First-principles data

compound  space group  functional  remark  result
lead iron tantalate  R3m  r2SCAN+U  -  theoretical density 9.58 g cm⁻³; signed distance to the hull of all other phases (positive above) 36 meV atom⁻¹
Cs2LiLaI6  Fm-3m  PBE  -  ΔHf -1.50 eV atom⁻¹
NaHfON  P2_1/m  r2SCAN+rVV10  -  ΔHf -2.26 eV atom⁻¹
La2ZnTiO6  R-3  r²SCAN  -  theoretical density 6.59 g cm⁻³; signed distance to the hull of all other phases (positive above) 10 meV atom⁻¹; cohesive energy 6.36 eV atom⁻¹
Y2ScAs2  P4/mbm  r²SCAN  -  site magnetic moment (max.) 0.21 μ_B; spontaneous magnetization 0.08 T; magnitude of the spin polarisation P at the Fermi energy 45 %
LiCN  R3m  r²SCAN  -  net magnetic moment μ 0.00 μ_B/atom
CsCo(SeO4)2  P-3  r2SCAN+U  -  theoretical density 4.03 g cm⁻³; signed distance to the hull of all other phases (positive above) 8 meV atom⁻¹
CsCrO2  Pnma  r²SCAN  -  ΔHf -1.88 eV atom⁻¹
Ag3F2  C2/m  HSE06  -  net magnetic moment μ 0.00 μ_B/atom
AgAu3O4  C2/m  vdW-DF3-opt2  -  ΔHf -0.14 eV atom⁻¹
CoFeO(PO4)  C2/c  r2SCAN+U  -  ΔHf -2.01 eV atom⁻¹
Pr4Mn3GeO12  P-1  r2SCAN+U  4f moments left out  site magnetic moment (max.) 4.02 μ_B; spontaneous magnetization 0.62 T; energy of the lowest non-ferromagnetic order relative to the ferromagnetic state 22 meV per magnetic atom
SrLuScO4  Cmc21  an optimally tuned hybrid (PBE-based)  -  tuned short-range exact-exchange admixture 26.6 %; Wannier function spread (tuning orbital) 1.24 Å²
EuNi2Pt3  P6/mmm  r²SCAN  -  ΔHf -0.56 eV atom⁻¹
Cs2Fe2O3F2  R-3c  r²SCAN  -  theoretical smallest direct band-gap energy Eg,dir 2.70 eV
Eu2Ta5O9  P4/mmm  r²SCAN  the magnetic order is undecided  net magnetic moment μ 0.86 μ_B/atom
NaMg2InTe4  I-42m  r²SCAN  -  optical dielectric constant calculated with r2SCAN 5.36
FeW2ReCl12  P-31m  r2SCAN+U+rVV10  -  ΔHf -0.97 eV atom⁻¹
Na2TiGe2O7  P-1  r²SCAN  -  net magnetic moment μ 0.00 μ_B/atom
Ca3Zn7Si5  I4mm  r²SCAN  -  net magnetic moment μ 0.00 μ_B/atom
NaPbBiTe3  Cm  r²SCAN  -  theoretical density 6.72 g cm⁻³; signed distance to the hull of all other phases (positive above) 16 meV atom⁻¹; cohesive energy 2.75 eV atom⁻¹
Fe7Ge  Im-3m  r²SCAN  -  site magnetic moment (max.) 2.78 μ_B; spontaneous magnetization 2.21 T; magnitude of the spin polarisation P at the Fermi energy 13 %; energy of the lowest non-ferromagnetic order relative to the ferromagnetic state 235 meV per magnetic atom
MnSeO4  Cmcm  r2SCAN+U  -  net magnetic moment μ 0.00 μ_B/atom
Fe2ScNbO6  P1  r2SCAN+U  -  theoretical smallest direct band-gap energy Eg,dir 2.07 eV